{"formula": "Cs₄VS₄", "sg": "P4₂/nmc, No. 137", "xc": "r2SCAN+rVV10", "net magnetic moment μ [μ_B/atom]": 0.11}